{"formula": "Ti", "sg": "No. 194", "case": "As substituting for Ti at the I2 intrinsic stacking fault on (0001)", "xc": "r²SCAN", "remark": "this method missed its lab check; the reference site may not be converged; this method probably overstates the magnetism", "change in the fault energy per 1% of sites (estimated for a dilute random solution) [mJ/m²]": -31.0}